Simulation summary

crystal	space group	system	method	remark	ionization potential (IP) [eV]
CdZnGe2P4	I-4	(100) surface	r2SCAN+rVV10	-	5.2
MgSn2O5	Cmcm	(110) surface	DFT-r2SCAN	-	7.0
tetragonal Hg₃BeSe₄(001) surface	I4̄2m, No. 121	-	r2SCAN+rVV10	-	5.5
chalcopyrite MgSiP₂(110) surface	-	-	DFT-r2SCAN	-	5.6
orthorhombic CoPSe(001) surface	Pbca, No. 61	no spin	r2SCAN+rVV10	-	5.1
fluorite ThO₂(111) surface	-	-	DFT-r2SCAN	-	6.2
CuAu-ordered GaAlAs₂(112) surface	P4̄m2, No. 115	-	DFT-r2SCAN	-	5.4
BaSrPb2O6	Pmn21	(010) surface	DFT-r2SCAN	-	6.0
smithite (AgAsS₂)	-	(001) slab	DFT-r2SCAN	-	5.4
orthorhombic K₂PdBi₂(010) surface	Cmcm, No. 63	-	r2SCAN+rVV10	-	2.8
rhombohedral LuInO₃(011̄2) surface	R3̄, No. 148	-	DFT-r2SCAN	-	5.4
monoclinic HfTeO₅(112̄) surface	C2/c, No. 15	-	DFT-r2SCAN	-	7.2
orthorhombic LaAsTe(111) surface	Pnma, No. 62	-	r2SCAN+D4	-	4.2
cubic In₅Se₈(100) surface	F4̄3m, No. 216	-	DFT-r2SCAN	-	5.9
tetragonal In₂SnSe(110) surface	I4̄2d, No. 122	-	r2SCAN+rVV10	-	4.7
YAuO3	Pbcm	(100) surface	DFT-r2SCAN	-	5.5
orthorhombic Ti₃Sn₂O₁₀(010) surface	Cmm2, No. 35	-	DFT-r2SCAN	-	7.7
rhombohedral RbBiTe₂(101̄4) surface	R3̄m, No. 166	-	r2SCAN+rVV10	-	4.7
spinel CdIn₂O₄(100) surface	Fd3̄m, No. 227	-	DFT-r2SCAN	-	5.9
MgHg2CdTe4	I-42m	(001) surface	r2SCAN+rVV10	-	5.6
tetragonal BaCaTi₂O₆(110) surface	P4/mmm, No. 123	-	DFT-r2SCAN	-	6.0
monoclinic Cu₂ZrTe₃(201̄) surface	C2/m, No. 12	-	r2SCAN+rVV10	-	4.7
calcite-type MnCO₃(101̄4) surface	-	-	DFT-r2SCAN	-	5.7
tetragonal Gd₂O₂Te(001) surface	I4/mmm, No. 139	-	DFT-r2SCAN	-	6.2
cubic RhSbS(100) surface	P2₁3, No. 198	-	DFT-r2SCAN	-	5.0
In2Si2O7	C2/m	(110) surface	DFT-r2SCAN	-	7.6
tetragonal Sr₂SbCl(001) surface	I4₁/amd, No. 141	-	DFT-r2SCAN	-	4.1
rhombohedral LiSbO₃(112̄0) surface	R3c, No. 161	-	DFT-r2SCAN	-	7.6
Mg2AsN3	Cmc21	(100) surface	DFT-r2SCAN	-	4.5
orthorhombic YScSe₃(011) surface	Cmcm, No. 63	-	DFT-r2SCAN	-	6.1
rhombohedral SmAg₃Se₃(0001) surface	R3̄, No. 148	-	DFT-r2SCAN	4f levels left out	5.7
monoclinic HgWO₄(111) surface	C2/c, No. 15	-	DFT-r2SCAN	-	7.7